Calculated properties

formula; symmetry; system; method; remark; result
Nb2FeCa3O9; P-3m1; pressurized to 6 GPa; r2SCAN meta-GGA; -; volume 12.0 A^3/atom
PbPt2Ge2; P6_3/mmc; -; PET-MAD-S 1.6 (machine-learned potential); -; "elastic stiffness constant C44 34.85 GPa; ν_VRH 0.354; isotropic aggregate VP 3.471 km s⁻¹; aggregate shear-wave velocity VS 1.651 km s⁻¹; θD from elastic constants 204.5 K"
TiSn2Ge3Se12; P1; -; r2SCAN meta-GGA; doubtful; reciprocal of the direction-averaged inverse hole effective mass 1.083 mₑ
Fr3CuAg2Bi2; P-1; P-1 order with 67% unlike pairs; GGA-PBEsol; -; "ρ 7.567 g/cc; mean distance to the closest neighbouring atom 3.134 Å"